Simulation summary

* EuTlCl3 (Cmcm, No. 63): r2SCAN+rVV10 net moment 1.4 μB/atom
* La2YIr (Pnma): r2SCAN meta-GGA net moment 0.1 μB/atom